WMoS3Te (R3m) by optB86b-vdW → calculated largest Eg near the Fermi energy 0.438 eV, calculated E_LUMO − E_HOMO 0.438 eV
CuCo4Sc5(101) surface (P4/mmm), 12.0 Å film by SevenNet-l3i5 (machine-learned potential) → γ_surf 1.59 J m-2
Mo3Si5C8 (R3m) by MACE-MPA-0 (machine-learned potential) → enthalpy of formation 0.03 eV/atom
CaMnIrGe2 (I-4m2), Ni substituting for Ir, 11.1% Ni by DFT-PBEsol → DOS near EF (about ±0.4 eV) 0.492 states/eV per atom, spin polarization P close to the Fermi level -18.70 %, net μ_spin per cell 22.73 μB, largest local spin magnetic moment μ_spin 2.665 μB
ordered Hf0.5Zr0.5Cr2 (F-43m), Cr_Hf^{0} defect, 24-atom cell by DFT (LDA) → DOS near EF (about ±0.4 eV) 0.857 states/eV per atom, spin polarization P close to the Fermi level 7.31 %, net μ_spin per cell 0.329 μB, largest local spin magnetic moment μ_spin 1.367 μB
Ca2AgCu4As3 (C222), Se substituting for As (4-fold site), 1 in 9 by r2SCAN+SOC (remark: doubtful: it includes the strain energy of another functional's geometry) → substitution energy E_sub -0.11 eV
SnAgSb (Pbca) by PET-MAD-S 1.6 (machine-learned potential) → enthalpy of formation 0.12 eV/atom
CuPdV3 (I4mm) by DFT (r2SCAN) → a 3.018 Å, length of lattice vector c 14.47 Å